First-principles data

GaAsSSe3 (space group P1)
functional: HSE06
remark: doubtful
hole mass (harmonic mean over directions): 0.534 m_e

AgYCaSrSe$_4$ (space group P2/m, No. 10)
functional: MS0
hole mass (harmonic mean over directions): 0.609 m_e
energy of mixing from Ca2YAgSe4 and Sr2YAgSe4 in the P2/m structure: -12.07 meV/atom

VLiNaKS$_4$ (space group I-4, No. 82)
functional: PBEsol
hole mass (harmonic mean over directions): 1.121 m_e
shear modulus (Hill average): 8.87 GPa
Young's modulus (Hill average): 23.85 GPa
elastic constant C11: 52.98 GPa
elastic constant C12: 20.64 GPa

MgCdZnTe2Se (space group C2)
functional: OFR2
hole mass (harmonic mean over directions): 0.313 m_e
energy of mixing from MgCdZnSe3 and MgCdZnTe3 in the Imm2 structure: 16.15 meV/atom

AgLiS (space group Cmme, No. 67)
functional: r2SCAN
hole mass (harmonic mean over directions): 0.504 m_e

half-Heusler GaPtTa
functional: HLE17
hole mass (harmonic mean over directions): 0.143 m_e

Li3SbS3Te (space group R3m)
functional: HSE06
remark: doubtful
hole mass (harmonic mean over directions): 1.573 m_e

CdBeSi$_2$As$_4$ (space group I-4, No. 82)
functional: LDA
hole mass (harmonic mean over directions): 0.195 m_e